First-principles data

Q: What does HSE give for α-AgGaO$_2$?
A: The elastic constant C44 is 14.59 GPa and the Poisson's ratio (Hill average) is 0.357.

Task: estimate the HSE result for Sn at the P position in rhombohedral Sr$_2$CaP$_2$O$_8$ in R$\bar{3}$m (1 out of 8) (remark: doubtful: it includes the strain energy of another functional's geometry).
Answer: substitution energy 9.09 eV

Task: estimate the GAM result for the (110) surface of orthorhombic IrGeP in Pmn2$_1$ (10.1 Å slab).
Answer: work function 4.66 eV

Task: estimate the GGA-PBEsol result for a (001) film of Cr2Rh5 (about 10 Å thick ({11-23} on the underlying hexagonal axes), with Ir for the outermost Rh).
Answer: magnetic moment 0.16 μB per atom

Q: What does r²SCAN give for TaSn2 in P3112?
A: The lattice constant a is 5.371 Å and the lattice constant c is 7.404 Å.

Task: estimate the WC result for Tl substituting for Sn (site 2 of 3) in SnGeTe2 in C2 (1 in 9) (remark: doubtful: it includes the strain energy of another functional's geometry).
Answer: substitution energy -0.10 eV

Q: What does GGA-PBEsol give for the (001) surface of tetragonal Ni$_8$Sb in I4/mmm (7.2 Å slab)?
A: The work function is 4.92 eV.

Task: estimate the HSE result for a neutral In vacancy in trigonal ordered In$_{0.5}$Al$_{0.5}$P$_{0.5}$Sb$_{0.5}$ in P3m1 (supercell of 36 atoms).
Answer: density of states within about 0.4 eV of the Fermi level 0.143 states/eV per atom

Q: What does WC give for As at the S position in tetragonal BiGaO$_2$S in P4mm (1 out of 6) (remark: doubtful: it includes the strain energy of another functional's geometry)?
A: The substitution energy is 2.58 eV.

Q: What does GGA-PBEsol give for the (110) surface of tetragonal Hf$_2$VZn in P4/mmm (20.8 Å slab) (remark: doubtful)?
A: The work function is 4.28 eV.

Q: What does r²SCAN give for a thin (010)-oriented layer of Ni$_2$SnSb (around 10 Å in thickness, indices relative to the ordered structure's axes, outermost Sn exchanged for Ge)?
A: The work function is 4.60 eV.

Task: estimate the PET-OMat-S+D3(BJ) (machine-learned potential) result for rhombohedral Te$_2$As$_2$S in R$\bar{3}$m.
Answer: shear modulus (Hill average) 24.58 GPa, Young's modulus (Hill average) 62.71 GPa, elastic constant C11 115.5 GPa, elastic constant C12 28.45 GPa, elastic constant C13 22.33 GPa and elastic constant C33 61.74 GPa